Calculated properties

Within PBE0-D3(BJ)//ωB97X-D3(BJ), gaseous RuBr2(CO)4 (name: dibromotetracarbonylruthenium) (remark: not checked against measurements) is found to have a vertical ionization energy of 9.02 eV, an adiabatic ionization energy of 8.58 eV, a vertical electron affinity of 1.03 eV, an adiabatic electron affinity (the anion is in loosely held pieces) of 1.72 eV and an anion vertical detachment energy (the anion is in loosely held pieces) of 3.22 eV.
Br in place of one Al atom 1.1 Å below the Al-terminated Al3Ta(110) surface (Br relaxes off the site) was studied in rev-vdW-DF2 (remark: this method missed its lab check on pure metals; metastable, as the impurity lies lower away from the site), where its substitution energy (Br taken from gaseous HBr minus ½ H2, Al returned to solid Al) equals 1.72 eV and its segregation energy (from the like site 4.0 Å deep, negative if this site is favored) equals -2.02 eV.